compound  space group  system  method  remark  ionization energy [eV]
(110)-oriented Ba2S3 surface  I4_1md, no. 109  slab thickness = 8.3 Å  optB88-vdW  -  4.54
ScSbSe2Te  -  nanosheet  HSE06  doubtful  6.48
(001)-oriented Nb2HfO6 surface  P4_2/mnm, no. 136  slab thickness = 9.0 Å  HSE06  doubtful: the cells may differ in a second way, such as a distortion that only some of them made, so their differences needn't come from the stated change  5.25
(110)-oriented TiRuO4 surface  I4_1md, no. 109  slab thickness = 4.6 Å  PW91  -  6.35
(11-20)-oriented alpha-Li3N surface  -  slab thickness = 12.6 Å  HSE06@PBE  -  4.38
Sc3AlN4  C2/m  (010) surface, 4.6 Å film  HSE03  -  3.91
(001)-oriented K4NaCl5 surface  I4/m, no. 87  slab thickness = 12.3 Å  HSE06@PBE  -  7.29
(10-10)-oriented wurtzite LiBr surface  -  slab thickness = 3.6 Å  PBEsol  -  7.22
r-BN  R3m, no. 160  nanosheet, N = 4 layers  MS2  doubtful  5.93
(11-20)-oriented Sn2CGe surface  R3m, no. 160  slab thickness = 3.9 Å  PBEsol  -  4.60
(010)-oriented Cd3ZnTe4 surface  Cm, no. 8  slab thickness = 11.3 Å  revPBE+D3(BJ)  -  5.21
(110)-oriented MgCdSe2 surface  I-42d, no. 122  slab thickness = 12.7 Å  PBE+D3  -  6.01
Sb2Te3  -  nanosheet  LDA  -  5.00
In4Te3S  -  nanosheet  HSE06  doubtful  5.93
(001)-oriented rocksalt SrO surface  -  slab thickness = 12.8 Å  HSE06@PBE  -  4.85
(11-20)-oriented Al3AsSb2 surface  P3m1, no. 156  slab thickness = 10.6 Å  PBEsol  -  4.97
YBr3  C2/m, no. 12  nanosheet, N = 3 layers  PBE+D3(BJ)  -  7.36
Pt4O4SeS3  P3m1  sheet, 1 layer  HSE06@PBE  doubtful  6.45
HfO2  -  (100) film, about 8 Å thick, with Se for the outermost O  PBEsol  -  5.66
(11-20)-oriented TiSiC2 surface  R3m, no. 160  slab thickness = 4.8 Å  LDA  -  4.15
(11-20)-oriented InAlAsSb surface  P3m1, no. 156  slab thickness = 10.8 Å  PBEsol  -  4.99
monoclinic InSe  C2/m, no. 12  nanosheet, 1-layer-thick film  PBE+D3(BJ)  -  5.44
(11-20)-oriented Ca2Zn2S3Se surface  P3m1, no. 156  slab thickness = 10.4 Å  LDA  -  5.27
LiCoF4  P21/c  (010) surface, 4.8 Å film  PBE  not the ground state  7.70